Formula	Space group	Functional	Frequency of the lowest Γ-point optical mode [cm⁻¹]	Maximum zone-center phonon frequency with LO-TO splitting [cm⁻¹]
rhombohedral Al3AsO6	R-3	r2SCAN+rVV10	102	872